First-principles data

[r²SCAN] GaN (wurtzite), Y content 8.33% of cation sites, (0001) film at -1% biaxial strain, one quasi-random Ga44Y4N48 cell, single domain (remark: not checked against measurements): piezoelectric tensor component e33 = 0.90 C m⁻², piezoelectric tensor component e31 = -0.57 C m⁻², piezoelectric tensor component e15 = -0.36 C m⁻², effective e31 of a clamped film = -0.85 C m⁻²
[r²SCAN] interstitial oxygen at the coincidence interface joining Si-terminated NiSi2(111) and Ta-terminated WC-type TaN(0001), most stable site, one solute atom per 0.88 nm², matched at 7:12 surface cells, rotated by 10.9°, TaN strained by -1% and -1% (remark: an idealized interface, with no sites tried inside the TaN): distance between the oxygen solute and its closest tantalum neighbor = 2.02 Å, distance between the oxygen solute and its closest nickel neighbor = 2.19 Å, distance between the oxygen solute and its closest nitrogen neighbor = 2.59 Å, distance between the oxygen solute and its closest silicon neighbor = 2.63 Å, Bader charge of the O solute = -1.25 e, Voronoi polyhedral volume of the O solute atom = 11.2 Å^3
[r2SCAN+rVV10] pseudomorphic Au monolayer on Ru(0001) (remark: the added element's arrangement is assumed): first moment of the d-projected DOS of top-layer Au, relative to the Fermi level = -4.28 eV
[CCSD(T)//ωB97X-D3(BJ)] RhCl(PF3) + NH3 → RhH(NH2)Cl(PF3) (gas phase, oxidative addition) (remark: the same calculation in ωB97M-V missed its lab check on activation energies; its basis overbinds saddles with such heavy atoms, so the barrier is probably too low): ΔH‡ (298 K, singlet path, vs. separated reactants) = -21.9 kJ mol⁻¹
[RPBE] pseudomorphic Mo monolayer on Ta(110) (remark: the added element's arrangement is assumed): vacuum work function = 4.2 eV
[ωB97X-D3(BJ)] gaseous Ir(SiH3)(CO), name: carbonyl(silyl)iridium: Hirshfeld charge of the iridium atom = 0.06 e, Hirshfeld group charge q(silyl) = -0.02 e, Hirshfeld charge on the CO ligand = -0.04 e
[ωB97M-V//ωB97X-D3(BJ)] gas-phase dissociation Te(vinyl)Cl⁻ → Te(vinyl) + Cl⁻ (remark: not checked against measurements): dissociation energy D_0 = 0.62 eV
[r2SCAN+rVV10] amorphous SiO2 with 4.1 OH per nm², band of the Si-O stretch of OH bonded to Si (mixed with the motion of the slab's own bonds; symmetric Si-O stretch of OH bonded to Si; 4 modes per cell) at the reacting site before the step O-H* + HfCl4 → O-HfCl3* + HCl, 1.5 nm² cell (remark: one small patch, and a learned potential made the glass): average length of the bonds undergoing the stretching vibration = 1.619 Å, axial component of the bond's Cartesian interatomic force constant = 28.3 eV/Å², weight of the assigned motion in the band = 49 %
[DD-PBE0] peroxo species hosting self-trapped holes (charge state +2) in amorphous In-Ga-Zn-O (cation composition 3:1:2), on atoms within a few Å of an O site at the top of the valence band, originally bonded to Zn at 1.96 Å, In at 2.05 Å, In at 2.07 Å (remark: a learned potential made the glass; not checked against measurements, and a related check on crystals missed; a single hole may be bound too weakly; one site in one model): effective two-electron correlation energy (U_eff) = -0.51 eV
[r2SCAN+rVV10] one H2 molecule on free-standing monolayer h-BN with a single B vacancy, in its physisorption well (remark: the molecule can also react with the sheet): centre-of-mass distance to the sheet's mid-plane = 2.77 Å, lateral COM distance from the defect centre = 0.71 Å, acute angle between the molecule's axis and the sheet's normal = 33 degrees, Bader net charge Q_mol on the molecule = 0.00 e, minimum distance between H of the molecule and N of the sheet = 2.97 Å, minimum distance between H of the molecule and B of the sheet = 3.25 Å
[r2SCAN+rVV10] hydrogenated amorphous silicon, with 10% H (modelled as H12Si108), reaction Si-Si + H2O → Si-OH + H-Si of one molecule with one Si-Si bond, at one 2.34 Å bond picked as typical, with the attacked Si bonded to 4 Si, and the leaving Si to 4 Si at angles of 106°, 106° and 109° to the bond (remark: barely checked against measurements; a learned potential made the glass; other bonds change too; probably about 0.2 eV too low, to judge by coupled cluster on molecules; the highest of 2 saddles; a higher saddle may lie on the way): barrier to reaction from the molecule's energetically most favourable state beside the bond = 0.90 eV
[r2SCAN+rVV10//rev-vdW-DF2] the reaction Ti(N(CH3)2)2Cl2* → Ti(N(CH3)2)2Cl* + Cl* on N/Ti-terminated TiN(100) (remark: this method puts whole depositions too far uphill): energy of reaction with all species adsorbed separately = 0.99 eV
[spin-polarized r2SCAN+rVV10 on geometries relaxed without spin] a shorted capacitor of tetragonal (P4mm) KNbO3 (001) between TiC(001) electrodes, 16 cation planes thick, ending in NbO2 below and KO above, rock-salt TiC strained to fit the film, abrupt single-domain model, polarized toward the top interface (remark: the same calculation in HSE06 missed its lab check; the electrode is strained by up to 8.1%; sensitive to the k-mesh; carriers spilled into the film in r2SCAN+rVV10, so barriers and fields reflect a pinned band edge, not the interface): electron Schottky barrier height with polarization pointing away from the interface = 0.10 eV, electron Schottky barrier height with polarization pointing toward the interface = -0.53 eV, hole SBH at the interface on the tail side of the polarization vector = 1.88 eV, E_F − E_V at the interface that the polarisation points towards = 2.50 eV
[r²SCAN] C in Fd-3m, Al migration by the interstitial mechanism, path: the lowest for long-range travel, charge +3 (remark: this method missed its lab check): lowest principal value of the elastic dipole difference, saddle point minus orientation-averaged ground state (positive = expansive) = -19.2 eV, ΔP_2 (ΔP_1 ≤ ΔP_2 ≤ ΔP_3), principal values of the saddle-point elastic dipole minus the orientation-averaged ground-state dipole, positive = expansive = 16.2 eV, max. principal value of the migration dipole tensor, transition state minus orientational average of the ground state (> 0 for expansion) = 16.2 eV
[r2SCAN-D4/SMD//B3LYP-D4 with no outer waters] aqueous equilibrium [Ag(CN)3]²⁻ + CN⁻ ⇌ [Ag(CN)4]³⁻, ligand, in any protonation state: cyanide (remark: the same calculation in ωB97M-V/SMD missed its lab check; the method's mean absolute error on like measurements is 8.8 log units): log K for binding at 25 °C = -1.4
[r²SCAN] additional F atom in a-Ru50Ta50, in one cell, at the highest saddle of the easiest endless path, with nearby atoms Ta 2.09, Ta 2.18, Ta 2.18, Ru 2.20 Å away, without zero-point energy (remark: not checked against measurements; for H in metallic glasses such barriers are mostly above the measured ones; a learned potential made the glass): activation energy of permeability (per atom, from F2 gas) = -0.25 eV, activation energy for diffusion Q_d = 1.81 eV
[r2SCAN+rVV10] ZnTe (zinc telluride), point defect H(i): hydrogen Bader net charge at a total defect charge of +1 = -0.24 e, hydrogen Bader net charge at a total defect charge of -1 = -0.46 e
[ωB97M-V without VV10//ωB97X-D3(BJ)] gaseous GeMe3(OMe), name: methoxytrimethylgermane (remark: not checked against measurements): average static electronic dipole polarizability = 12.7 Å^3
[rev-vdW-DF2] conversion of adsorbed W(CH3)2 and adsorbed hydrogen into adsorbed W(CH3) and adsorbed CH4 on W(110) (remark: this method puts whole depositions too far uphill): energy of reaction with all species adsorbed separately = 1.15 eV
[harmonic transition-state theory on rev-vdW-DF2] elementary step Al(CH3)I* + * → Al(CH3)* + I* on Mo(110) (remark: this method missed its lab check on barriers; an earlier saddle may be higher): base-10 logarithm of the per-site reverse rate constant in s⁻¹ at 300 °C and unit coverages = 9.9
[r2SCAN-D4//ωB97X-D3(BJ)] ZrCl4 + HI → ZrCl3I + HCl (gas-phase protonolysis) (remark: the same calculation in ωB97M-V missed its lab check on activation energies): ΔH‡ (298 K, singlet path, vs. separated reactants) = 19.7 kJ mol⁻¹
[optB88-vdW//rev-vdW-DF2] the reaction CH3C(O)CHC(CH2)O* → CH2C(O)CHC(CH2)O* + H* on Ni/Si-terminated NiSi(010) (axes b < a < c) (remark: not checked against measurements): energy of reaction with all species adsorbed separately = 0.03 eV
[PBEsol ΔSCF on r2SCAN+rVV10 geometries] bare (0001) β-Si3N4, Ga atom (bonded to 3 N of the surface) of reacted GaMe3 (split into Ga (on N) and 3 × CH3 (on Si)), coverage 0.67 per nm² (remark: its lab check passed, but had no case like this; the surface is metastable, as it has a lower form; its calibration, in a metal, may not carry over; other products may be lower): Ga 2p3/2 BE (vs. E_vac of the adsorbate-free surface, one-point calibration to experiment) = 1123.73 eV
[r2SCAN-D4/SMD//B3LYP-D4] the aqueous oxidation of the Si-H bond of SiH2(SiH3)-H (a cluster model of silicon) by HO2⁻, 3 further explicit waters, etchant at 1 mol/L, multistep oxidation (remark: this method missed its lab check): Gibbs free energy of association of the separated reactants into the reactant complex at 25 °C = 25.4 kJ mol⁻¹, relative Gibbs energy of TS1 (Si-O formation, 25 °C, separated reactants taken as zero) = 29.5 kJ mol⁻¹, Gibbs free energy of the intermediate (adduct) relative to the separated reactants at 25 °C = 20.2 kJ mol⁻¹, ΔG‡ of TS2 for H transfer with O–H formation, Si–H cleavage and O–O cleavage at 25 °C, measured from the separated reactants = 38.5 kJ mol⁻¹, Gibbs free energy of the product complex relative to the separated reactants at 25 °C = -415.3 kJ mol⁻¹